DFT results

- bare Si(100), with buckled dimers (p(2×2)), surface Si atom (bonded to 3 Si, and to Ti of the adsorbate; 0.1 Å below the adsorbate-free surface's top heavy atom; one of 2 alike) beside intact adsorbed Ti(NMe2)4, coverage 0.85 per nm²: r2SCAN ΔSCF on r2SCAN+rVV10 geometries (remark: its lab check passed, but had no case like this; partly dissociated, with a bond stretched by over 18%) Si 2p3/2 XPS binding energy referred to the vacuum level of the surface before adsorption and calibrated to a single measured peak 103.63 eV, E<sub>B</sub>(Si 2p3/2) − E<sub>B</sub>(substrate Si 2p3/2) -0.62 eV, Si 2p3/2 BE shift from the substrate line (initial-state part only) -0.53 eV, screening component of the substrate-referenced silicon 2p3/2 binding-energy shift -0.09 eV
- α-cristobalite SiO<sub>2</sub>(101) surface with 4.9 Cl atoms per nm², surface Si atom (bonded to 3 O and Cl; 1.9 Å below the surface's top heavy atom; one of 4 alike): HSE06 ΔSCF on r2SCAN+rVV10 geometries (remark: its lab check passed, but had no case like this) Si 2p3/2 ionization potential (IP, relative to vacuum, aligned to one experimental line) 109.23 eV, E<sub>B</sub>(Si 2p3/2) − E<sub>B</sub>(substrate Si 2p3/2) 0.16 eV